Calculated properties

Compound, System, Theory, Remark, Result
a-InGaZnO4 model prepared by cooling at 270 K/ps, "O atom (neighbours Ga at 1.82 Å (which has 3 O), Ga at 1.83 Å (4 O), Zn at 2.02 Å (5 O); 2.79 Å from the defect) at an O vacancy (charge +1; the missing O was bonded to 1 Ga and 2 Zn; nearest metals Ga at 1.6 Å, Zn at 2.0 Å, Zn at 2.4 Å, Ga at 2.7 Å and Ga at 2.7 Å)", r2SCAN, a learned potential made the glass; this form is never the stable one in HSE06, net s spin on the atom (in its PAW sphere) 0.007 electrons; net p spin on the atom (in its PAW sphere) 0.040 electrons
amorphous GaZnO_x (Ga/Zn = 1/5), "Zn atom (neighbours O at 1.91, 1.94, 1.96 and 2.04 Å; nearest metal Zn at 3.13 Å; 2.82 Å from the defect) at an O vacancy holding two H (charge +1; as two H on metals; the missing O was bonded to 2 Ga and 1 Zn; nearest metals Ga at 1.7 Å, Zn at 1.8 Å, Ga at 2.9 Å, Zn at 3.5 Å and Zn at 3.5 Å)", r2SCAN, a learned potential made the glass; this form is never the stable one in HSE06, net s spin on the atom (in its PAW sphere) -0.001 electrons; net p spin on the atom (in its PAW sphere) -0.001 electrons; net d spin on the atom (in its PAW sphere) 0.001 electrons